{"compound": "tetragonal Cu2Li4Se3", "space_group": "No. 139", "method": "r2SCANh", "formation energy from the elements [eV/atom]": -1.01}
{"compound": "spinel Cu2GeO4", "method": "r2SCAN", "formation energy from the elements [eV/atom]": -1.18}